Calculations on the band of the Hf-N stretch of N bonded to two C and Hf (mixed with the rock of CH3 bonded to C; the higher in wavenumber of 2 such; one mode per cell) at the reacting site before the step O-H* + O-Hf(NEtMe)3* → (O)2Hf(NEtMe)2* + HNEtMe (earlier: Hf(NEtMe)4 binds at O-H and loses NEtMe as HNEtMe) on amorphous SiO2 with 4.1 OH per nm² (1.5 nm² cell) with PBEsol (remark: not checked against measurements; one small patch, and a learned potential made the glass) yield an infrared intensity (per cell, field normal to the surface) of 15 km/mol.

With r2SCAN, we obtain for one impact of a neutral 25 eV Cl atom on fluorinated (-111)-oriented surface of monoclinic-phase HfO2 with fluorine at 18.3 atoms per square nanometre (normal incidence, aimed 0.1 Å from the highest Hf atom, on a line passing 0.54 Å from an F 1.8 Å above the top and 0.10 Å from an Hf at the top, slab at 0 K, at the moment of greatest force on the projectile) (remark: not checked against measurements; one trajectory, not a mean) a potential energy (relative to the slab at rest and the projectile far away) of 9.40 eV.

Calculations on an In atom (bonded to 5 O at 2.06 to 2.23 Å) in amorphous indium gallium oxide with an atomic In:Ga ratio of 1:1 (melt-quench model no. 6, without defects) with LAK on r2SCAN geometries (remark: such values missed their lab check, which had only other elements; a learned potential made the glass) yield a quadrupole coupling C_Q of ¹¹⁵In of 347 MHz.

With r2SCAN, we obtain for a Zn atom (bonded to 5 O; 2.06 Å from the defect) at an O vacancy (charge +2; the missing O was bonded to 1 In and 3 Zn; nearest metals Zn at 1.9 Å, Zn at 2.1 Å, In at 2.5 Å, Zn at 2.6 Å and Zn at 3.1 Å) in amorphous indium gallium zinc oxide with an atomic ratio of In:Ga:Zn = 2:1:3 (remark: such values missed their lab check; a learned potential made the glass) a quadrupole coupling C_Q of ⁶⁷Zn of 11.5 MHz and a field-gradient asymmetry η of 0.68.